DFT results

Formula	System	Functional	Computed smallest direct gap [eV]
CdGeBr6	two-dimensional (2D) nanosheet	DFT-HSE06	2.723